Calculated properties

| crystal | space group | case | functional | remark | theoretical direct band gap [eV] | experiment |
|---|---|---|---|---|---|---|
| ordered Sc<sub>0.5</sub>Al<sub>0.5</sub>N | P-4m2 | - | PW91 | - | 2.928 | - |
| LiF2H | R-3m | -2% biaxial strain in the (0001) plane | PBE | - | 8.387 | - |
| LaTeCl | P4/nmm | - | r2SCAN | - | 0.979 | - |
| Al<sub>2</sub>GaAs<sub>3</sub> | P3m1 | (0001) in-plane biaxial strain of +1.5%, no out-of-plane cell relaxation | HSE06@PBE | - | 1.568 | - |
| ordered In<sub>0.5</sub>Al<sub>0.5</sub>N | Cm | under uniaxial strain of +1.2% in the [010] direction | LAK | - | 1.942 | In0.5Al0.5N (alloy, wurtzite, P63mc): optical gap = 2.56 eV (film, sputtered on sapphire, degenerate n-type 10^20-10^21 cm-3, Burstein-Moss shifted) |
| InBP<sub>2</sub> | P-4m2 | - | HSE06@PBE | - | 1.155 | - |
| ZnTe | P6<sub>3</sub>mc | - | HSE06+D3(BJ)-ATM | - | 2.080 | ZnTe (F-43m): band gap = 2.26 eV (bulk) |
| K2AuCuO4 | Amm2 | - | LDA+U | doubtful: it relaxed to a cell whose proportions differ from the given one's by over 8% | 0.847 | - |